First-principles data

At the r2SCAN+rVV10 level, a free-standing (112) film of 8 cation layers cut from tetragonal (P42/nmc) Hf0.5Zr0.5O2 (indexed on a 3.6 × 3.6 × 5.2 Å cell, Hf and Zr in alternate planes, at -3% biaxial strain, bare) (remark: not checked against measurements; the film left that phase as it relaxed, and what it became depends on the search) shows a mean Bader charge of the cations in cation layer 1, counted inward from the surface and averaged over the two faces of 2.60 e, a mean Bader charge of the cations in cation layer 2, counted inward from the surface and averaged over the two faces of 2.64 e, a mean Bader charge of the cations in cation layer 3, counted inward from the surface and averaged over the two faces of 2.67 e and a mean Bader charge of the cations in cation layer 4, counted inward from the surface and averaged over the two faces of 2.67 e.

According to HISS, Ge substituting for N in beta-Si₃N₄ [P6₃/m] (N site with Si coordination number 3 and average bond distance 1.73 Å, supercell moment 0 μB for charge +3, 1 μB for charge +2, metastable atomic arrangement for charge +3) (remark: one charge is never the lowest (negative U)) has an offset ΔQ of the potential energy curve minima for charge states +3 and +2 of 4.75 amu^½ Å and a maximum atomic displacement between charge states +3 and +2 of 0.64 angstrom.

At the r²SCAN level, ZrO₂ with the monoclinic P21/c structure and 9.38% cationic substitution by Ce (zero stress, one Zr₂₉Ce₃O₆₄ special quasirandom structure (SQS)) (remark: not checked against measurements) shows a direction-averaged optical permittivity of 5.01.

At the DFT-LDA level, polar o-ZrO₂ with 6.25% of the cations replaced by Ti ((001) film, -3% biaxial strain, Zr₃₀Ti₂O₆₄ SQS cell, single domain, axis 1 = long axis, axis 3 ∥ P (fluorite reference)) (remark: not checked against measurements; functionals disagree widely) shows a piezoelectric modulus d33,f of a laterally clamped film along the surface normal of -1.82 pm/V.

According to ωB97M-V//ωB97X-D3(BJ), the gas-phase electron-impact dissociative ionization AuH + e⁻ → H⁺ + Au + 2e⁻ (remark: not checked against measurements) has a 0 K thermochemical limit for the reaction of 16.40 eV.

According to transition-state theory on ωB97M(2)//PBE0-D3(BJ), the gas-phase reaction B(OtBu)3 + H2O → B(OH)(OtBu)2 + tBuOH (remark: not checked against measurements; the barrier from the reactants' complex may be much higher) has a log10(k_obs/s⁻¹) under pseudo-first-order conditions, 100 Pa co-reactant, 200 °C of -9.0, a log10(k_obs/s⁻¹) under pseudo-first-order conditions, 100 Pa co-reactant, 300 °C of -7.0 and a log10(k_obs/s⁻¹) under pseudo-first-order conditions, 100 Pa co-reactant, 400 °C of -5.6.

According to GGA-PBEsol, wurtzite AlN with B on 8.33% of the cation sites (stress-free, one quasi-random Al44B4N48 cell, single domain) (remark: the same calculation in r2SCAN+rVV10 missed its lab check) has a piezoelectric modulus d33 of 5.5 pm/V, a piezoelectric modulus d31 of -2.3 pm/V, a piezoelectric modulus d15 of -2.5 pm/V and a substrate-clamped piezoelectric response d33,f along c of 4.12 pm/V.

According to rev-vdW-DF2//r2SCAN+rVV10, the reaction Sb (adatom) + Ge (top layer) → Sb (top layer) + Ge (adatom) (an adatom's exchange into the top layer) on clean Ge(001)-2x1 (periodic surface cell, 2.56 nm²) (remark: not checked against measurements) has a ΔE‡ of 0.62 eV and an E_a,rev of 0.93 eV.